First-principles data

1. Ti₂Sn [I4/mmm, No. 139]: r²SCAN formation energy from the elements -0.3 eV/atom